Simulation summary

Compound  Space group  Case  Method  Result
Co3Ni  C2/m  -  r2SCAN  formation enthalpy 0.02 eV atom⁻¹
In4Sn3Bi2  C2/m  -  r2SCAN+rVV10  optical dielectric constant (real part, 633 nm) -30; imaginary part of the dielectric constant at a wavelength of 633 nm 25
Au1 Ni1 Y2  P2₁/m  -  r2SCAN  modulus of rigidity 22.9 GPa; modulus of elasticity in tension 63.2 GPa; Poisson ratio 0.38; mass per unit volume 8.17 g/cm³; bulk modulus under hydrostatic loading 85.8 GPa; universal elastic anisotropy index 0.56
Hf1 Mg5 Pt6  Cmmm  -  r2SCAN  modulus of rigidity 62.4 GPa; modulus of elasticity in tension 164 GPa; Poisson ratio 0.31; mass per unit volume 12.7 g/cm³; bulk modulus under hydrostatic loading 143 GPa; universal elastic anisotropy index 0.74
Cu2 Ge2 La1 Y1  P3̄m1  -  r2SCAN  ε_2 at 3 eV excluding the intraband (Drude) term 11; ε_2 at 5 eV excluding the intraband (Drude) term 9.3
CsGdHgTe3  Cmcm  -  r2SCAN+rVV10  Bader partial charge averaged over Cs sites 0.78 e; Bader partial charge averaged over Gd sites 1.77 e; Bader partial charge averaged over Hg sites 0.02 e; Bader partial charge averaged over Te sites -0.86 e
Ru5 Ta6 V1  Cmmm  Ru-99 Mossbauer data  r2SCAN  average isomer shift relative to Ru metal 0.01 mm/s
As1 Ce1 Np1 O1  P2₁  -  r2SCAN+rVV10  Bader partial charge averaged over Ce sites 1.70 e; Bader partial charge averaged over Np sites 1.36 e; Bader partial charge averaged over As sites -1.66 e; Bader partial charge averaged over O sites -1.39 e